DFT results

Task: estimate the r2SCAN result for A15 Nb3Sn (space group Pm-3n).
Answer: electronic DOS in a window of about ±0.4 eV centered on the Fermi energy 1.123 states/eV per atom

Task: estimate the rVV10 result for YCu2Sb2S2O4 (space group I4/mmm).
Answer: electronic DOS in a window of about ±0.4 eV centered on the Fermi energy 0.342 states/eV per atom